First-principles data

We ran DD-PBE0 + transition-state theory with r²SCAN prefactors on oxygen vacancy in amorphous mixed In–Zn oxide, metal ratio In:Zn = 1:2 (mean over sites) (remark: a learned potential made the glass; not checked against measurements) and found that its lg(k/s⁻¹) of lowest-barrier vacancy hopping at 100 °C in charge state +2 is 6.7, its lg(k/s⁻¹) of lowest-barrier vacancy hopping at 250 °C in charge state +2 is 8.6 and its lg(k/s⁻¹) of lowest-barrier vacancy hopping at 400 °C in charge state +2 is 9.6.
When molecular H₂ at an interstitial site in a-In-Ga-O (In:Ga atomic ratio 3:1) (mean over sites beside voids) is calculated with r²SCAN + transition-state theory (remark: a learned potential made the glass; not checked against measurements), the lg of the lowest-barrier H₂ hop rate in s⁻¹ at 100 °C and charge 0 is 1.6, the lg of the lowest-barrier H₂ hop rate in s⁻¹ at 250 °C and charge 0 is 4.7 and the lg of the lowest-barrier H₂ hop rate in s⁻¹ at 400 °C and charge 0 is 6.5.
When interstitial hydrogen in amorphous indium gallium oxide (In:Ga = 1:2) (mean over sites) is calculated with r²SCAN + transition-state theory (remark: a learned potential made the glass; not checked against measurements; in r2SCAN it would probably ionise first at some sites), the lg(k/s⁻¹) for the lowest-barrier H jump from metal to metal at 100 °C in charge state -1 is 1.0, the lg(k/s⁻¹) for the lowest-barrier H jump from metal to metal at 250 °C in charge state -1 is 4.4 and the lg(k/s⁻¹) for the lowest-barrier H jump from metal to metal at 400 °C in charge state -1 is 6.3.
We ran HSE06 (relaxed in HSE06) + transition-state theory with r²SCAN prefactors on an interstitial H2 molecule in amorphous Ga2O3 (mean over sites beside voids) (remark: a learned potential made the glass; not checked against measurements) and found that its log₁₀(k/s⁻¹), H₂ to M–H + hydroxyl via the lowest barrier, charge state 0, 100 °C is 0.2, its log₁₀(k/s⁻¹), H₂ to M–H + hydroxyl via the lowest barrier, charge state 0, 250 °C is 3.5 and its log₁₀(k/s⁻¹), H₂ to M–H + hydroxyl via the lowest barrier, charge state 0, 400 °C is 5.4.